Simulation summary

1. orthorhombic Sn<sub>2</sub>Si<sub>3</sub>CGe<sub>4</sub> [Imm2, no. 44], biaxial ε<sub>∥</sub> = +1%, (001) plane: PBEsol density of states within about 0.2 eV of the Fermi level 0.112 states/eV per atom, energy relative to the unstrained cell 1.604 meV/atom, mean in-plane stress, positive in tension 1.260 GPa
2. WC-type vanadium nitride [P-6m2, no. 187]: LDA energy of formation -1.63 eV per atom [observed: VN (cubic, Fm-3m): formation enthalpy = -217.1 kJ/mol (298 K)]
3. tetragonal Cd<sub>2</sub>Ta<sub>3</sub>Sc<sub>3</sub> [P-4m2, no. 115], biaxial ε<sub>∥</sub> = +1%, (100) plane: PBE volume 20.4 Å³ per atom
4. trigonal InY<sub>2</sub>N<sub>3</sub> [P-3m1, no. 164], external pressure of 10 GPa: r²SCAN volume 13.2 Å³ per atom
5. trigonal B<sub>6</sub>PSb<sub>5</sub> [P3m1, no. 156]: LDA elastic constant C33 276.6 GPa, elastic constant C44 84.57 GPa, Poisson's ratio (Hill average) 0.185, Vickers hardness (empirical estimate) 14.08 GPa, longitudinal speed of sound in a polycrystal 6.409 km/s, transverse speed of sound in a polycrystal 3.982 km/s
6. triclinic nickel metavanadate, [001] axis strained uniaxially by -1%: PBEsol net moment 0.22 μB per atom
7. KLaHfTiO6 [F-43m]: PET-OMAD-S (machine-learned potential) volume 12.7 Å³ per atom
8. tetragonal Hf<sub>2</sub>BaSrO<sub>6</sub> [P4/mmm, no. 123]: HSE06@PBE computed band gap 5.40 eV